- FrOsF6 (space group #148): PBEsol VRH shear modulus G 5.10 GPa, Hill-averaged Young's modulus 12.66 GPa, elastic constant C11 16.65 GPa, elastic constant C12 2.64 GPa, elastic constant C13 2.93 GPa, elastic constant C33 23.64 GPa
- BaPb2SrO4 (space group #123): PBEsol VRH shear modulus G 43.67 GPa, Hill-averaged Young's modulus 113.2 GPa, VRH Poisson's ratio 0.296, longitudinal sound speed in the polycrystalline material 4.312 km s⁻¹, transverse wave speed c_T in a polycrystalline solid 2.323 km s⁻¹, Debye temperature derived from elastic moduli 294.4 K
- Hf6CO2 (space group #162): MACE-MPA-0 (machine-learned potential) VRH shear modulus G 75.12 GPa, Hill-averaged Young's modulus 196.9 GPa, elastic constant C11 282.3 GPa, elastic constant C12 126.3 GPa, elastic constant C13 114.4 GPa, elastic constant C33 282.7 GPa
- ScPt2Zn (space group #139): MACE-MPA-0 (machine-learned potential) VRH shear modulus G 58.94 GPa, Hill-averaged Young's modulus 158.1 GPa, elastic constant C11 215.3 GPa, elastic constant C12 119.1 GPa, elastic constant C13 147.7 GPa, elastic constant C33 243.3 GPa
- InB4N5 (space group #44): PET-OMAD-S (machine-learned potential) VRH shear modulus G 212.2 GPa, Hill-averaged Young's modulus 514.2 GPa, VRH Poisson's ratio 0.212, longitudinal sound speed in the polycrystalline material 10.58 km s⁻¹, transverse wave speed c_T in a polycrystalline solid 6.398 km s⁻¹, Debye temperature derived from elastic moduli 1085 K
- marcasite-type iron diselenide: PBEsol VRH shear modulus G 102.9 GPa, Hill-averaged Young's modulus 247.7 GPa, VRH Poisson's ratio 0.203, longitudinal sound speed in the polycrystalline material 6.097 km s⁻¹, transverse wave speed c_T in a polycrystalline solid 3.720 km s⁻¹
- Ba2TiTaO6 (space group #123): PET-OMAD-S (machine-learned potential) VRH shear modulus G 107.0 GPa, Hill-averaged Young's modulus 266.2 GPa, elastic constant C11 342.3 GPa, elastic constant C12 94.87 GPa, elastic constant C13 94.16 GPa, elastic constant C33 310.0 GPa
- CsRb2MgBr5 (space group #71): PBEsol VRH shear modulus G 7.57 GPa, Hill-averaged Young's modulus 19.69 GPa, VRH Poisson's ratio 0.300, longitudinal sound speed in the polycrystalline material 2.668 km s⁻¹, transverse wave speed c_T in a polycrystalline solid 1.426 km s⁻¹
- NbMoCu (space group #129): PET-OMat-S (machine-learned potential) VRH shear modulus G 54.48 GPa, Hill-averaged Young's modulus 149.0 GPa, elastic constant C11 253.2 GPa, elastic constant C12 150.2 GPa, elastic constant C13 152.0 GPa, elastic constant C33 271.7 GPa
- AuPd2 (space group #71): PET-OMAD-S (machine-learned potential) VRH shear modulus G 44.01 GPa, Hill-averaged Young's modulus 122.0 GPa, VRH Poisson's ratio 0.386, longitudinal sound speed in the polycrystalline material 4.003 km s⁻¹, transverse wave speed c_T in a polycrystalline solid 1.723 km s⁻¹, Debye temperature derived from elastic moduli 233.5 K
- La3Rh2In3 (space group #189): PET-OMAD-S (machine-learned potential) VRH shear modulus G 18.15 GPa, Hill-averaged Young's modulus 50.02 GPa, elastic constant C11 89.41 GPa, elastic constant C12 63.36 GPa, elastic constant C13 57.50 GPa, elastic constant C33 80.55 GPa
- YMg2SbO6 (space group #146): PBEsol VRH shear modulus G 77.92 GPa, Hill-averaged Young's modulus 198.0 GPa, elastic constant C11 261.1 GPa, elastic constant C12 110.3 GPa, elastic constant C13 84.68 GPa